According to HSE, the (11$\bar{2}$0) surface of NbPtCu intermetallic (space group P$\bar{6}$m2, #187) (film thickness 6.5 Å) has a calculated bandgap of 0.0 eV.